{"compound": "Zr₅NbC₅", "space_group": "No. 12", "method": "vdW-DF3-opt2", "remark": "doubtful: it includes the strain energy of another functional's geometry", "formation energy [eV per atom]": -0.86}
{"compound": "wolframite-type MgWO4", "space_group": "P2/c", "system": "Br substituting for O (next to 1 W), 1 in 16", "method": "LDA", "remark": "doubtful: it includes the strain energy of another functional's geometry", "substitution energy [eV]": 5.35}
{"compound": "Sc₂RuGeSi", "space_group": "No. 12", "method": "PET-OMat-S (machine-learned potential)", "volume [Å³ per atom]": 17.7}
{"compound": "La2Rh3AuGa4", "space_group": "P-4m2", "system": "neutral Ga vacancy (site 1 of 3), 30-atom cell, from the pure elements", "method": "PBEsol", "formation energy [eV]": 1.51}